fluorite calcium difluoride, Bi replacing Ca (Bi<sub>Ca</sub>) by DD-RSH-CAM -> nearest-neighbour Bi–F distance, charge state +3 2.05 Å, bismuth displacement from the lattice site in the +3 charge state 0.01 Å, nearest-neighbour Bi–F distance, charge state +1 2.33 Å, bismuth displacement from the lattice site in the +1 charge state 0.00 Å, nearest-neighbour Bi–F distance, charge state -1 2.20 Å, bismuth displacement from the lattice site in the -1 charge state 0.57 Å